DFT results

1. zinc-blende GaAs in F-43m, interstitial Fe, charge +1, spin 3/2, about C3v symmetry, nucleus: As with 4 Ga at 2.39 to 2.46 Å, 5.01 Å from the atom with the most spin: DD-PBE0 on HSE06 geometries (remark: the isotropic part lacks core polarization) isotropic part of the ⁷⁵As hyperfine interaction 5.57 MHz, ⁷⁵As anisotropic HFCC (A∥ − A_iso)/2 1.29 MHz